First-principles data

At the GGA-PBEsol level, AlSn5Co6 [Cmmm] (ISPIN = 1) shows a DOS within ~0.4 eV of EF of 0.957 states/eV per atom and a relative energy (reference: run with ferromagnetic initial moments) of 28.81 meV per Co atom.
According to r²SCAN, Mo4Mn5CrCo2 [C2/m] has a DOS within ~0.4 eV of EF of 1.064 states/eV per atom, a shear modulus (VRH average) of 138.4 GPa, an E_VRH of 359.4 GPa, a polycrystalline Poisson's ratio ν (Hill average) of 0.299, a longitudinal sound velocity vl (polycrystalline) of 7.134 km s⁻¹ and a vt (polycrystal) of 3.822 km s⁻¹.
According to TM, Zr4Fe7Ge6 [Im-3m] (remark: doubtful) has a DOS within ~0.4 eV of EF of 0.720 states/eV per atom, a spin polarisation in the vicinity of the Fermi level of -29.64 % and a maximum local spin moment of 1.417 μ_B.
At the r²SCAN level, NbMoWReSe8 [Pmm2] (+1.5% biaxial strain in the (010) plane) shows a DOS within ~0.4 eV of EF of 0.386 states/eV per atom.
According to SG4, Cr9W4 [R-3m] (-2.4% biaxial strain parallel to (0001), zero out-of-plane strain) has a DOS within ~0.4 eV of EF of 1.072 states/eV per atom.
At the rVV10 level, Pt7LiCu4 [Pmm2] shows a DOS within ~0.4 eV of EF of 0.708 states/eV per atom.
At the HISS level, CoFe5MnGe [P2/m] (under biaxial strain of +3% in the (100) plane) (remark: doubtful: the cells may be in different spin or electronic states, so their differences needn't come from the stated change) shows a DOS within ~0.4 eV of EF of 0.274 states/eV per atom, a spin polarisation in the vicinity of the Fermi level of -28.66 % and a maximum local spin moment of 3.954 μ_B.
According to r²SCAN, SnBi5S5 [C2/m] has a DOS within ~0.4 eV of EF of 0.395 states/eV per atom.
According to HSE12s, In3S4 [Fd-3m] has a DOS within ~0.4 eV of EF of 0.298 states/eV per atom.
At the GGA-PBEsol level, Ni7PdSi8 [Cm] (+2% biaxial strain parallel to (010), zero out-of-plane strain) shows a DOS within ~0.4 eV of EF of 0.302 states/eV per atom, a total energy per atom referenced to zero strain of 11.02 meV atom⁻¹ and a mean in-plane stress (negative in compression) of 6.912 GPa.
According to mBEEF, MoSn3S5Se3 [Cm] has a DOS within ~0.4 eV of EF of 0.446 states/eV per atom.
At the GGA-PBEsol level, filled skutterudite Fe4CaSb12 (remark: doubtful: the average over energy may be far from the value at the Fermi level itself, and can even change the other way) shows a DOS within ~0.4 eV of EF of 0.718 states/eV per atom.
At the GGA-PBEsol level, Zn3Lu2Si [Fmmm] shows a DOS within ~0.4 eV of EF of 0.479 states/eV per atom.
At the PBEsol+SOC level, TaMo2VSe8 [P3m1] ([11-20] axis strained uniaxially by -1.5%) shows a DOS within ~0.4 eV of EF of 0.319 states/eV per atom, a maximum local spin moment of 0.877 μ_B and a maximum magnitude of the site-projected orbital moment of 0.009 μ_B.
According to rev-vdW-DF2, WSn2HfSe8 [P3m1] has a DOS within ~0.4 eV of EF of 0.258 states/eV per atom.
According to GGA-PBEsol, ordered Hf0.75Ti0.25P [P2/c] has a DOS within ~0.4 eV of EF of 0.487 states/eV per atom and a structural energy difference relative to the P-6m2 form of 79.91 meV atom⁻¹.
According to HISS, Sr6LiMgIn4 [C2/m] (-1% uniaxial strain along [100]) has a DOS within ~0.4 eV of EF of 0.591 states/eV per atom.
At the r²SCAN level, TaW2SiGe [Pmc21] (on the lattice of TaNb2SiGe) shows a DOS within ~0.4 eV of EF of 0.585 states/eV per atom.
According to LDA, VZrPt2S8 [P3m1] (at 1.5 GPa) has a DOS within ~0.4 eV of EF of 0.315 states/eV per atom, a spin polarisation in the vicinity of the Fermi level of 54.58 % and a maximum local spin moment of 1.253 μ_B.
At the HSE12s level, ordered Ta0.5Nb0.5S2 [P-3m1] (under biaxial strain of -2% in the (0001) plane) shows a DOS within ~0.4 eV of EF of 0.565 states/eV per atom.
At the GGA-PBEsol level, Lu2La2SiGeO [I4mm] shows a DOS within ~0.4 eV of EF of 0.725 states/eV per atom.
According to MGGAC, Ti2TaHfO8 [C2/m] has a DOS within ~0.4 eV of EF of 0.198 states/eV per atom, a spin polarisation in the vicinity of the Fermi level of 88.74 % and a maximum local spin moment of 0.437 μ_B.
According to LDA, ordered TiMo0.5W0.5Ag3Al3 [Fmmm] ([010] axis strained uniaxially by -2.4%) has a DOS within ~0.4 eV of EF of 0.724 states/eV per atom.
At the GGA-PBEsol level, r-Al2Ti (+1.5% biaxial strain parallel to (001), zero out-of-plane strain) shows a DOS within ~0.4 eV of EF of 0.470 states/eV per atom, a total energy per atom referenced to zero strain of 5.531 meV atom⁻¹ and a mean in-plane stress (negative in compression) of 3.902 GPa.
According to r²SCAN, Ni3Ag6InSb [Cm] has a DOS within ~0.4 eV of EF of 0.486 states/eV per atom.
According to PBEsol+SOC, V6ON5 [I4/mmm] has a DOS within ~0.4 eV of EF of 0.751 states/eV per atom.
According to MS-PBEl, Sn3Ge2Si [P3m1] has a DOS within ~0.4 eV of EF of 0.130 states/eV per atom.
According to r²SCAN, Pt5Ni [P4/mmm] (spins alternating (100) planes) has a DOS within ~0.4 eV of EF of 1.272 states/eV per atom and a maximum local spin moment of 1.012 μ_B.
According to GGA-PBEsol, Nb3HfO8 [R-3m] (under biaxial strain of +2% in the (0001) plane) has a DOS within ~0.4 eV of EF of 0.510 states/eV per atom, a total energy per atom referenced to zero strain of 7.531 meV atom⁻¹ and a mean in-plane stress (negative in compression) of 6.149 GPa.
At the r²SCAN level, VCo4Ge6 [I-42m] (remark: doubtful: the average over energy may be far from the value at the Fermi level itself, and can even change the other way) shows a DOS within ~0.4 eV of EF of 0.483 states/eV per atom.
At the HSE12s level, In3Pd4 [R-3] ([1-100] axis strained uniaxially by +0.75%) shows a DOS within ~0.4 eV of EF of 0.283 states/eV per atom.
According to r2SCAN+D4, InSb (indium antimonide) [Cmcm] has a DOS within ~0.4 eV of EF of 0.377 states/eV per atom.